Task: estimate the rev-vdW-DF2 result for Mo(CO)(NO)(ads) on Mo(111) (remark: some starts fell apart, so it may be short-lived).
Answer: shortest molybdenum-molybdenum bond from adsorbate to surface 2.64 Å, nearest-neighbour C_ads–Mo_surf distance 2.22 Å, nearest-neighbour O_ads–Mo_surf distance 2.29 Å, nearest-neighbour N_ads–Mo_surf distance 2.04 Å, Mo-C bond length of the adsorbed species 1.98 Å and C-O bond length of the adsorbed species 1.27 Å